Calculated properties

rev-vdW-DF2 predicts that SiCl2/Si-terminated CoSi2(111) with an O precoverage of 10.8 nm⁻² (in-plane cell area 1.12 nm²) (remark: the surface itself rearranges; the layer rearranges into a lower form than its reference; an adsorbed state may be short-lived; the layer has a lower arrangement that the search missed; may include a further rebuilding of the surface) has a d_min(Cl–Si), adsorbate Cl to surface Si of 2.21 Å, a d_min(Si–Co), adsorbate Si to surface Co of 2.21 Å, a shortest adsorbate-surface Si-Si bond length of 2.39 Å and a d_max(Cl-Si) within the adsorbate of 2.51 Å.